PBEsol run on TiSiC2 [P-4m2], +2.4% uniaxial strain along [100] finished: atomic volume = 12 Å^3/atom